## monoclinic Fe2V2O7 [C2/c]
HSE06 results
volume per atom: 13.7 Å^3/atom